Calculated properties

Compound; System; Method; Remark; Result
metal-insulator-metal structure with W(110) electrodes and an amorphous HfO₂ dielectric; model's 5 O atoms bonded to two Hf in the amorphous HfO2 in a stack; PBEsol on r2SCAN geometries; "atoms' shifts narrowly missed their lab check; one small model of the interface; the stack has a lower, rebuilt form; the shift's zero is unsure by a few tenths of an eV"; "mean initial-state O 1s binding-energy shift (relative to the mean line 3 to 5.5 Å from the metal in the amorphous HfO2) -0.43 eV; lowest initial-state O 1s binding-energy shift (relative to the mean line 3 to 5.5 Å from the metal in the amorphous HfO2) -0.67 eV; highest initial-state O 1s binding-energy shift (relative to the mean line 3 to 5.5 Å from the metal in the amorphous HfO2) -0.20 eV"
intermediate complex in the gas-phase insertion reaction of SiH₂(CH₃)₂ with SiH₂ forming CH₃SiH(CH₃)SiH₃; singlet, both breaking and forming bonds present; ωB97X-D3(BJ); -; "Si-H distance (bond that the reaction breaks) 2.04 Å; Si-H Mayer bond order (bond that the reaction breaks) 0.19; Si-Si distance (bond that the reaction forms) 2.47 Å; Si-Si Mayer bond order (bond that the reaction forms) 0.63; Si-H distance (bond that the reaction forms) 1.54 Å; Si-H Mayer bond order (bond that the reaction forms) 0.75"
unsupported ultrathin film of alpha-phase Al₂O₃ (corundum, R-3c) consisting of 3 cation layers parallel to (01-12); orientation given in the axes of a 4.8 × 4.8 × 13.0 Å cell, both faces clean; r2SCAN+rVV10; "not checked against measurements; the k-mesh can miss a band edge"; "ionisation energy (face with the higher vacuum level) 7.67 eV; ionisation energy (face with the lower vacuum level) 5.79 eV; electron affinity (face with the higher vacuum level) 3.66 eV; electron affinity (face with the lower vacuum level) 1.78 eV; calculated band gap (counting any surface states) 4.01 eV"
wz-ZnO with a cation-site Mg concentration of 66.7%; film orientation (0001), 0% biaxial strain, Mg₃₂Zn₁₆O₄₈ simulation cell, one quasi-random structure; r²SCAN; not checked against measurements; electromechanical coupling kt² 18.9 %